DFT results

tetragonal BaGe2P2 [P42mc, tetragonal], (100) slab, same orientation, cut at a different position by r²SCAN+rVV10 → surface energy 1.12 J/m²
cubic In2OSc6 [Fm-3m, cubic], (100) slab by RPBE (remark: on the Sc4O side of (100), next to Sc) → barrier to splitting gaseous NH3 in RPBE 0.09 eV, barrier to splitting adsorbed NH3 in RPBE 0.76 eV, transition-state energy for splitting NH3 in RPBE 0.086 eV, energy of NH3's fragments side by side in RPBE -2.39 eV
Ag2HgGeTeSe3 [Cm] by QSGW → least direct gap by QSGW 0.58 eV
monoclinic NiSiY2 [P21/m, monoclinic], (100) slab by r2SCAN → adsorption energy of H2O by r2SCAN -0.86 eV, adsorption energy of NH3 by r2SCAN -0.96 eV, adsorption energy of H2O less that of NH3 by r2SCAN 0.098 eV
rhombohedral Cs10Mo6N15 [R-3c, rhombohedral] by r2SCAN → volume 23.1 Å³ per atom
monoclinic O29V12 [C2/m, monoclinic] by r²SCAN+U (remark: the magnetic order is undecided) → largest atomic moment 0.55 μB, magnetisation 0.05 T, size of the spin polarisation at Fermi level 98 %, lead of parallel spins over the best other order 0.0 meV per magnetic atom
tetragonal NbNi2ScSn2 [I-42d, tetragonal] by the study of doping limits (r²SCAN, against HSE06's band edges) → p-type doping limit above the valence-band top 0.07 eV, n-type doping limit below the conduction-band bottom -0.47 eV, lower doping limit -0.47 eV
orthorhombic CeHf2N4 [Pnma, orthorhombic] by r²SCAN+rVV10 → density 10.36 g/cm³, energy above competing phases 40 meV/atom, cohesive energy 7.13 eV/atom